DFT results

Task: estimate the DFT-HSE06 result for trigonal Bi₂Ca₂Se₅ in No. 164.
Answer: calculated smallest direct gap 1.380 eV

Q: What does DFT-PBE give for Co23B3C3 in R3m?
A: The lattice constant a is 7.321 Å and the lattice constant c is 17.93 Å.

Task: estimate the PET-OMAD-S (machine-learned potential) result for rhombohedral GeSb₂Se₄ in No. 160 (remark: doubtful: it includes the strain energy of another functional's geometry).
Answer: energy of formation -0.23 eV per atom

Q: What does DFT (LDA) give for hcp In (remark: doubtful)?
A: The mean Fermi velocity is 13.08 10⁵ m/s.

Q: What does DFT (LDA) give for monoclinic NiRuGe₂ in No. 4 (pressure: 4 GPa)?
A: The calculated band gap is 0.00 eV.

Task: estimate the DFT-PBEsol result for monoclinic AlGaIn₂N₄ in No. 7 ((001) plane strained biaxially by +1.6%).
Answer: energy relative to the unstrained cell 6.709 meV/atom and mean in-plane stress, positive in tension 5.449 GPa

Task: estimate the MS2 result for tetragonal MoW₃O₁₂ in No. 107 (uniaxial strain ∥ [001]: -0.8%) (remark: doubtful).
Answer: mean electron mass 0.23 electron masses

Task: estimate the rev-vdW-DF2 result for tetragonal ZrPbO₃ in No. 99 (remark: without LO-TO splitting).
Answer: top optical phonon 548 cm⁻¹